First-principles data

CdSnSeTe [Amm2]
functional: LDA (VWN)
electronic DOS in a window of about ±0.2 eV centered on the Fermi energy: 0.361 states/eV per atom
⟨vF⟩: 6.461 10⁵ m/s

Pb4Sn3S6Se [Cm], at 2 GPa
functional: SevenNet-0 (machine-learned potential)
V/N: 25.7 A^3/atom